When Lu2Si3N4O3 (P-421m) is calculated with DFT (PBE), the direction-averaged hole mass m_h (harmonic mean) is 1.573 mₑ, the Hill-averaged shear modulus G_H is 89.93 GPa, the Hill Young's modulus E_H is 226.4 GPa, the C11 is 294.4 GPa and the C12 is 122.7 GPa.

We ran DFT (PBE) on BaSrHfSnO6 (Pmmm) (+0.8% uniaxial strain along [010]) (remark: doubtful) and found that its direction-averaged hole mass m_h (harmonic mean) is 1.185 mₑ.

When rock-salt CaSe (Fm-3m) ([110] axis strained uniaxially by -0.75%) is calculated with SCAN, the direction-averaged hole mass m_h (harmonic mean) is 0.426 mₑ, the total energy per atom referenced to zero strain is 0.453 meV/atom and the uniaxial stress (tension positive) is -0.739 GPa.

We ran DFT-LDA on Na2GeS3 (Cmc21) and found that its direction-averaged hole mass m_h (harmonic mean) is 1.290 mₑ.

We ran PBE+D3(BJ) on WMoS3Se (Cm) (biaxially strained by -3% in the (100) plane) and found that its direction-averaged hole mass m_h (harmonic mean) is 0.953 mₑ, its total energy per atom referenced to zero strain is 29.73 meV/atom and its mean in-plane normal stress in the tension-positive convention is -9.170 GPa.

When AlNbO4 (P-4m2) is calculated with MS2 (remark: doubtful), the direction-averaged hole mass m_h (harmonic mean) is 1.046 mₑ.

When GeSc4Te7 (P-3m1) is calculated with rev-vdW-DF2, the direction-averaged hole mass m_h (harmonic mean) is 0.349 mₑ.

When Sr6N2BiAs (Fm-3m) is calculated with DFT (PBE), the direction-averaged hole mass m_h (harmonic mean) is 0.144 mₑ, the Hill-averaged shear modulus G_H is 37.92 GPa, the Hill Young's modulus E_H is 88.99 GPa, the C11 is 100.4 GPa and the C12 is 17.93 GPa.